Computed values

When Sr$_3$Ni$_2$O$_5$ in Immm, #71 ((100) in-plane biaxial strain of +2.4%) is calculated with GGA-PBE, the unit-cell edge length a is 3.526 angstrom, the lattice constant b is 3.916 angstrom, the unit cell dimension c is 20.86 angstrom, the calculated density is 5.306 g/cm3, the mean nearest-neighbour (NN) spacing is 2.144 angstrom and the minimum first-shell coordination distance d$_{min}$ of Ni is 1.948 angstrom.

When BaSrTi$_2$O$_6$ (BST50) in P4/mmm, #123 is calculated with GGA-PBEsol, the unit-cell edge length a is 3.937 angstrom, the unit cell dimension c is 7.868 angstrom, the calculated density is 5.674 g/cm3, the mean nearest-neighbour (NN) spacing is 2.119 angstrom, the minimum first-shell coordination distance d$_{min}$ of O is 1.929 angstrom and the d$_{max}$ from O to its first coordination shell is 2.006 angstrom.

When unstrained AgZn (β, CsCl type, Pm-3m) is measured, a = 3.15 Å. We ran r²SCAN on β′-AgZn in Pm-3m (+1% uniaxial strain along [111]) and found that its unit-cell edge length a is 3.148 angstrom, its calculated density is 9.226 g/cm3, its mean nearest-neighbour (NN) spacing is 2.719 angstrom, its minimum first-shell coordination distance d$_{min}$ of Ag is 2.719 angstrom, its d$_{max}$ from Ag to its first coordination shell is 2.748 angstrom and its average transverse strain is -0.227 %.

When BaTiO3 (cubic perovskite, Pm-3m) at ambient pressure is measured, a = 4.012 Å (phase stable above 393 K). When BaTiO3 (cubic, Pm-3m) at ambient pressure is measured, the density is 6.02 g/cm³. When cubic perovskite BTO (pressure 4 GPa, Pm-3m symmetry before optimization) is calculated with GGA-PBEsol, the unit-cell edge length a is 3.942 angstrom, the calculated density is 6.322 g/cm3, the mean nearest-neighbour (NN) spacing is 2.134 angstrom and the shortest interatomic distance involving Ti is 1.971 angstrom.